Crystal  Space group  System  Functional  Remark  Result
LaMn2SbAs  Cmcm  -  HISS  -  density of states within about 0.2 eV of the Fermi energy 0.239 states/eV per atom; near-EF spin polarization -59.75 %; highest spin magnetic moment among all atomic sites 4.506 μB
Ti2Zn  P63/mmc  -  DFT-r2SCAN  doubtful: a missing or small moment may come from starting with too little spin, or none  volume 16.0 Å³ per atom
Na2CdPb  F-43m  -  DFT-PBEsol  -  formation energy -0.16 eV per atom
MgTl2SiSe4  I-42m  -  GLLB-SC  -  CBM effective mass 0.35 m₀
Be3Hg2ZnS6  P3m1  -  revTPSS  -  calculated direct gap Eg,dir 0.437 eV
Al3P2As  I-4m2  +1% biaxial strain in the (001) plane  PET-OMat-S (machine-learned potential)  -  volume 21.9 Å³ per atom
SrAuSi  P-6m2  -  rSCAN  -  calculated energy gap 0.00 eV
AuInTe2  P1  -1.6% biaxial strain in the (001) plane  DFT-PBEsol  -  total energy per atom referenced to zero strain 3.101 meV/atom; half-trace of the in-plane stress tensor (compression negative) -1.065 GPa